DFT results

amorphous InGaZnO$_{4}$ quenched at 270 K/ps, O atom (bonded to 3 In and 1 Zn; 3.22 Å from the defect) at interstitial H (charge -1; as H on metal; nearest metals Zn at 1.7 Å, In at 1.8 Å, Ga at 2.5 Å, Zn at 3.3 Å and Zn at 3.3 Å); HSE06 on r2SCAN geometries (remark: such values missed their lab check; a learned potential made the glass; usually not the lowest form at this charge); quadrupole coupling C_Q of ¹⁷O -1.23 MHz